Computed values

Q: What does BEEF-vdW give for ScInSb2S6 in R3m, rhombohedral?
A: The enthalpy of formation is -0.76 eV/atom.

Q: What does DFT (PBEsol) give for Hf3MoC4 in Pmmm, orthorhombic (remark: without LO-TO splitting)?
A: The highest Γ-point phonon frequency is 685 cm^-1.

Task: estimate the r²SCAN+rVV10 result for PbAl4Sb4S in R3m.
Answer: enthalpy of formation -0.27 eV/atom

Q: What does r²SCAN+D3(BJ) give for NbSnPtS6 in P3m1, trigonal?
A: The lowest ω_opt(Γ) (< 0 if imaginary) is 23.83 cm^-1.

Task: estimate the r²SCAN+D3(BJ) result for Hf6W3PdAu2 in Cmmm, orthorhombic.
Answer: DOS within ~0.4 eV of EF 0.703 states/eV per atom and enthalpy of mixing ΔH_mix from the P4/mmm end members Hf2WPd and Hf2WAu 4.025 meV/atom

Q: What does RPA@r²SCAN give for Ru in Fmm2, orthorhombic?
A: The structural energy difference ΔE relative to the hcp phase is 128.7 meV/atom.

Task: estimate the MACE-MPA-0 (machine-learned potential) result for Zr3Nb2WN6 in P3m1, trigonal.
Answer: enthalpy of formation -1.22 eV/atom

Q: What does MACE-MPA-0 (machine-learned potential) give for Ba4Se2STe in Pmmm?
A: The Hill shear modulus is 22.54 GPa, the isotropic Young's modulus in the Voigt–Reuss–Hill (VRH) scheme is 56.49 GPa, the highest Γ-point phonon frequency of the simulation cell is 175.5 cm^-1, the enthalpy of mixing ΔH_mix from the Pmmm end members Ba4Se3Te and Ba4S3Te is -6.681 meV/atom, the Poisson's ratio (Voigt–Reuss–Hill average) is 0.253 and the speed of sound (longitudinal, polycrystalline) is 3.795 km/s.